K on Si's site in zinc-blende GeSi (F-43m) (in the growth that favours it most, with chemical potentials relative to the elements of -0.58 eV for K and 0 eV for Si) was studied in r2SCAN with HSE06 band edges (remark: not converged with the cell's size; not checked against measurements), where its formation energy in the +1 charge state with the Fermi level at the valence band maximum equals 4.11 eV, its formation energy in the 0 charge state with the Fermi level at the valence band maximum equals 4.51 eV, its formation energy in the -1 charge state with the Fermi level at the valence band maximum equals 5.26 eV and its formation energy with the Fermi level at midgap equals 4.51 eV.
Pd$_{\mathrm{i}}$ in zirconia (ZrO$_2$) (Pca2$_1$) (dopant-favourable growth limit, μ_Pd − μ_Pd(elemental) = 0 eV) was studied in r2SCAN with HSE06 band edges (remark: a lower state may be missing; an unsure finite-size correction; not checked against measurements), where its formation energy in the +4 charge state with the Fermi level at the valence band maximum equals -2.80 eV.
La$_{\mathrm{Si}}$ in beta-silicon nitride (at the chemical-potential limit giving the lowest formation energy, Δμ(La) = -3.25 eV, Δμ(Si) = -1.6 eV (elemental references)) was studied in r2SCAN with HSE06 band edges (remark: not converged with the cell's size; not checked against measurements), where its formation energy in the 0 charge state with the Fermi level at the valence band maximum equals 5.98 eV, its formation energy in the -1 charge state with the Fermi level at the valence band maximum equals 7.97 eV and its formation energy with the Fermi level at midgap equals 5.09 eV.
Co$_{\mathrm{i}}$ in ordered In$_{0.125}$Al$_{0.875}$N (Cm) (ordered alloy, chemical potentials referenced to the elemental phases) was studied in HSE06 (remark: a lower state may be missing; a hybrid suits this metal reservoir poorly; not checked against measurements), where its formation energy in the -1 charge state with the Fermi level at the valence band maximum equals 9.54 eV.
Within r2SCAN+rVV10 with HSE06 band edges, interstitial Si in 3R-MoS2 (R3m) (in the growth that favours it most, with chemical potentials relative to the elements of -0.26 eV for Si) (remark: a lower state may be missing; not checked against measurements) is found to have a formation energy in the +2 charge state with the Fermi level at the valence band maximum of 1.84 eV, a formation energy in the +1 charge state with the Fermi level at the valence band maximum of 2.98 eV, a formation energy in the 0 charge state with the Fermi level at the valence band maximum of 4.02 eV and a formation energy with the Fermi level at midgap of 3.27 eV.
Within r2SCAN with HSE06 band edges, Zn$_{\mathrm{Zr}}$ in ordered Hf$_{0.5}$Zr$_{0.5}$O$_2$ (Cmmm) (at the chemical-potential limit giving the lowest formation energy, Δμ(Zn) = -2.18 eV, Δμ(Zr) = -9.04 eV (elemental references)) (remark: the host itself is unstable; the chemical potentials are unsure; not checked against measurements) is found to have a formation energy in the +3 charge state with the Fermi level at the valence band maximum of 1.64 eV, a formation energy in the +2 charge state with the Fermi level at the valence band maximum of 2.35 eV, a formation energy in the +1 charge state with the Fermi level at the valence band maximum of 3.31 eV, a formation energy in the 0 charge state with the Fermi level at the valence band maximum of 4.25 eV, a formation energy in the -2 charge state with the Fermi level at the valence band maximum of 5.54 eV and a formation energy with the Fermi level at midgap of 0.24 eV.
La$_{\mathrm{Si}}$ in beta-silicon carbide (at the chemical-potential limit giving the lowest formation energy, Δμ(La) = -1.03 eV, Δμ(Si) = -0.58 eV (elemental references)) was studied in r2SCAN with HSE06 band edges (remark: not converged with the cell's size; not checked against measurements), where its formation energy in the 0 charge state with the Fermi level at the valence band maximum equals 6.72 eV, its formation energy in the -1 charge state with the Fermi level at the valence band maximum equals 8.24 eV and its formation energy with the Fermi level at midgap equals 6.72 eV.